PET-OMat-S (machine-learned potential) gives RuNiCu [#156] a volume per atom of 12 Å³/atom.
GFN1-xTB (tight binding) gives TiGeSi<sub>4</sub>N<sub>8</sub> [#216] a frequency of the lowest Γ-point optical mode (negative values denote imaginary frequencies) of 201.3 1/cm.
DFT-PBE gives a two-dimensional structure of GeBi<sub>2</sub>STe<sub>3</sub> (uniaxially strained in-plane by +3%, normal to a shortest lattice vector) (remark: doubtful) an electron affinity χ of 5.1 eV.
WC gives In<sub>2</sub>ScAlN<sub>4</sub> [#8] (-1% [100] uniaxial strain) a volume per atom of 14 Å³/atom.
DFT-PBE predicts that CeNiSi<sub>2</sub> [#63] has a D<sub>calc</sub> of 6.233 g/cm³, a mean nearest-neighbour distance of 2.501 angstrom, an a-axis length of 4.109 angstrom, a b-axis length of 16.30 angstrom, a unit-cell edge length c of 4.056 angstrom and an average distance from the Ce site to its 15 nearest neighbors of 3.137 angstrom. When it is measured, the density is 6.12 g/cm³ (CeNiSi2 type, X-ray density, X-ray diffraction).
DFT (LDA) predicts that AlB<sub>3</sub>P<sub>4</sub> [#44] (remark: doubtful: it includes the strain energy of another functional's geometry) has a heat of formation of 0.2 eV/atom.
GLLB-SC gives a sheet of Bi2Se3 a theoretical band gap of 1.8 eV.
DFT-PBEsol predicts that GeIn<sub>2</sub>S<sub>2</sub>Te<sub>2</sub> [#119] has a heat of formation of -0.2 eV/atom.
DFT-PBE gives cubic perovskite AgMgF<sub>3</sub> a heat of formation of -2.4 eV/atom.
PBE+D2 gives CdZrCSe [P3m1] (-1% uniaxial strain along [0001]) a volume per atom of 22 Å³/atom.
DFT-PBE predicts that MgCo<sub>2</sub>Sn<sub>2</sub>S<sub>2</sub> [#12] has a volume per atom of 18 Å³/atom.
MACE-MPA-0 (machine-learned potential) gives NaLaRu<sub>2</sub>O<sub>6</sub> [#38] (+3% biaxial strain in (001), no Poisson relaxation) a strain energy E<sub>s</sub> of 22.26 meV/atom and an average in-plane stress (σ<sub>xx</sub> + σ<sub>yy</sub>)/2 (tensile > 0) of 9.312 GPa.